{"formula": "Pt3SnSe8", "sg": "P-3m1", "xc": "rev-vdW-DF2", "computed energy band gap [eV]": 0.00}
{"formula": "Sn2In4Ag2Au3Cu", "sg": "Pmm2", "xc": "r2SCAN+SOC", "computed energy band gap [eV]": 0.00}
{"formula": "PbZr4C2Se", "sg": "P-6m2", "case": "lattice fixed to that of Zr4SnC2Se", "xc": "HSE06", "computed energy band gap [eV]": 0.00}
{"formula": "anatase-type SnO2", "sg": "I41/amd", "xc": "LDA", "computed energy band gap [eV]": 1.45, "lab value": "SnO2 (rutile, P42/mnm): band gap 3.7 eV"}